Calculated properties

According to r²SCAN, Cs₂NiO₃ [No. 64] has a bulk elastic modulus of 31 GPa.
According to r2SCAN+rVV10, N₆P₃Ti [No. 4] (remark: the magnetic order is undecided) has a net magnetic moment μ of 0.10 μ_B/atom.
At the r²SCAN level, Al₂LaNdO₆ [No. 121] shows a mean atomic volume of 10.8 Å³/atom.
According to HSE, C₅H₄ [No. 11] has a calculated direct band gap of 5.12 eV.
At the HSE06 with spin-orbit coupling level, Ca₂LaNSn [No. 123] shows a calculated band-gap energy of 0.00 eV.
According to r²SCAN, the hexagonal Li₃P (101̄0) surface [No. 194] has a surface formation energy of 0.55 J m⁻².
At the r²SCAN level, Al₂₄MnTi₇ [No. 123] shows a heat of formation of -0.41 eV atom⁻¹.
According to r2SCAN+rVV10, C16TeS2 [P-1] has a mean atomic volume of 12.1 Å³/atom.